Simulation summary

- ScTiAg (space group P4/nmm): PET-OMAD-S (machine-learned potential) elastic constant C44 63.71 GPa, Poisson's ratio (Hill average) 0.300, longitudinal speed of sound in a polycrystal 4.883 km/s, transverse speed of sound in a polycrystal 2.610 km/s, elastic Debye temperature 327.6 K
- Ti4WIn3 (space group No. 123): PET-OMat-S (machine-learned potential) elastic constant C44 74.83 GPa, Poisson's ratio (Hill average) 0.293, longitudinal speed of sound in a polycrystal 4.589 km/s, transverse speed of sound in a polycrystal 2.485 km/s, elastic Debye temperature 311.3 K